DFT results

Formula	Symmetry	System	Method	Remark	Displacement threshold T_d for residual damage of any type [eV]	Threshold displacement energy for Frenkel pair formation (not necessarily involving the struck atom) [eV]
GaSb	F4̄3m	recoil event initiated on the antimony sublattice, 4-fold coordinated by Ga, 144 atoms in the cell, 0 K, knock-on direction ≈3° from [100] and 52° from an outward bond vector, Ga atom 4.7 Å ahead and 2.0 Å off that line	r²SCAN molecular dynamics	not checked against measurements; the atoms were still rearranging at a trajectory's end	12.5	13.7
InGaAs2	-	recoiling In atom, CuAu-ordered zinc blende structure, bonded to 4 As, 144-atom cell at 0 K, kicked about 3° off [001], 50° from pointing at a bonded neighbour, on a line that passes 2.0 Å from the As atom 1.7 Å ahead	r²SCAN molecular dynamics	not checked against measurements	18.0	18.0